DFT results

| Compound | Case | Theory | Remark | Stable charge state at the VBM of amorphous InGaZnO₄ [e] | Thermodynamically stable charge state for E_F at the a-InGaZnO₄ CBM [e] |
|---|---|---|---|---|---|
| O-site N with added F close to the a-SiO₂/a-InGaZnO₄ interface | 1.3 Å deep in a-InGaZnO₄, measured from interface 1 | TASK | one site in one model; shallow levels aren't counted; includes a wider rearrangement of the stack; its depth differs with its charge | 4 | -2 |